First-principles data

diffusion Monte Carlo on cohesion (with LDA's fixed nodes, against r²SCAN+rVV10) predicts that B3 AlSb has a DMC correction to E_coh of -0.17 eV atom⁻¹.
diffusion Monte Carlo on cohesion (with LDA's fixed nodes, against r²SCAN) gives CaSiP2 (I-42d) a DMC correction to E_coh of -0.08 eV atom⁻¹.